Computed values

| Crystal | Space group | Theory | SOC-induced band gap narrowing (HSE06) [eV] |
|---|---|---|---|
| Sc3AsTe3 | P2_1/m, monoclinic | HSE06 with spin-orbit coupling | 0.00 |